Calculated properties

compound  symmetry  functional  result
Ti5WRu6  Immm  DFT-r2SCAN  Ti 3d PDOS per atom integrated over occupied states 2.7; barycentre of the filled part of the Ti 3d band referenced to the Fermi energy -3.10 eV; W 5d PDOS per atom integrated over occupied states 4.8; barycentre of the filled part of the W 5d band referenced to the Fermi energy -3.93 eV; Ru 4d PDOS per atom integrated over occupied states 7.3; barycentre of the filled part of the Ru 4d band referenced to the Fermi energy -3.53 eV
C10H12O4N2  P-1  r²SCAN+rVV10  calculated bandgap energy 4.40 eV